Heusler LuCu2In by r2SCAN (remark: not checked against measurements) → (ħω_p)² 28.3 eV²
gas-phase reaction InMe2(dmp) → InMe(dmp) + Me, dmp: 3-dimethylaminopropyl by a collision-limit estimate on ωB97M(2)//PBE0-D3(BJ) (remark: not checked against measurements) → log10 of the upper limit to the high-pressure-limit rate constant (s⁻¹) at 200 °C -12.7, log10 of the upper limit to the high-pressure-limit rate constant (s⁻¹) at 300 °C -7.3, log10 of the upper limit to the high-pressure-limit rate constant (s⁻¹) at 400 °C -3.5
gas-phase reaction MoO2Br → MoO2 + Br by r²SCAN-D4//PBE0-D3(BJ) (remark: not checked against measurements) → ΔH_rxn at 298 K 390.9 kJ mol⁻¹
the aqueous conversion of [YF3(H2O)4] (capped octahedral, singlet) to [YF3(H2O)5] (dodecahedral, singlet), balanced by liquid water by PBE0-D3(BJ)/SMD//B3LYP-D4 with no outer waters (remark: not checked against measurements) → standard-state Gibbs free energy change (25 °C) 14.6 kJ mol⁻¹
O vacancy with added S near the amorphous Al2O3/amorphous In3GaZn2O8 interface, 0.4 Å into the a-In3GaZn2O8 from interface 1 by HISS (remark: one site in one model; not checked against measurements) → binding energy of S relative to a free S atom (positive if bound), charge state +1 before and after binding 3.25 eV, binding energy of S relative to a free S atom (positive if bound), charge state 0 before and after binding 4.26 eV
the gas-phase dissociative ionization e⁻ + TaI4 → TaI3⁺ + I + 2 e⁻ by ωB97M-V//ωB97X-D3(BJ) (remark: not checked against measurements; includes a large, rough spin-orbit shift) → thermochemical onset at 0 K 10.12 eV
m-Hf0.5Zr0.5O2 (001) slab in vacuum (P21/c, 8 cation layers), alternately stacked Hf and Zr planes, 2 F replacing one O at a coverage of 2 substitution(s) per 27 Å² cell on each face by one-shot HSE06 on r²SCAN+rVV10 orbitals and geometries (remark: this method missed its lab check; the k-mesh can miss a band edge) → ionisation potential from the bulk valence band maximum at the higher-vacuum-level face 10.20 eV, bulk-referenced IP of the surface with the lower vacuum energy 10.12 eV
gas-phase dissociative electron attachment e⁻ + TaCl(NMe2) → TaCl⁻ + NMe2 by B2GP-PLYP-D3(BJ)//ωB97X-D3(BJ) (remark: not checked against measurements; a ground state's spin is unsure) → thermochemical onset at 0 K 3.24 eV
Pt on Pd's site in amorphous Pd78Cu6Si16, mean over sites by r2SCAN (remark: not checked against measurements; a learned potential made the glass) → substitution energy with bulk Pt and bulk Pd as reference states -0.04 eV
the second intermediate in the aqueous cleavage of the Si-O bond of Si(OSiH3)F2-OSiH3 (a cluster model of SiO2) by HF, 4 further explicit waters, etchant at 1 mol/L, associative path; at this point: adduct by B3LYP-D4/C-PCM → interatomic distance r(Si-O) for the bond to the departing group 1.768 angstrom
N on O's site in amorphous In-Ga-Zn oxide (In:Ga:Zn = 2:2:1), at an O site originally bonded to Ga at 1.82 Å, Ga at 1.86 Å, Zn at 1.95 Å, Fermi level at the conduction band minimum, against ½N2 and ½O2 by DD-PBE0 (remark: a learned potential made the glass; not checked against measurements, and a related check on crystals missed; a single hole may be bound too weakly; one site in one model) → formation energy at charge 0 4.46 eV
the reaction H2* + Br* → HBr* + H* on Mo(110) precovered with 3.6 Br per nm², 1.12 nm² cell by harmonic transition-state theory on RPBE//rev-vdW-DF2 (remark: no saddle was found on the path) → log10 of the site-normalized forward rate constant in s⁻¹ at unit coverages, 200 °C -5.8, log10 of the site-normalized forward rate constant in s⁻¹ at unit coverages, 300 °C -2.4, log10 of the site-normalized forward rate constant in s⁻¹ at unit coverages, 400 °C 0.0, log10 kb (s⁻¹ per site, unit coverages) at 300 °C 8.7